Calculated properties

Q: What does GGA-PBE give for AuLi4 (R-3m, No. 166)?
A: The DOS near E_F (about ±0.2 eV) is 0.387 states/eV per atom.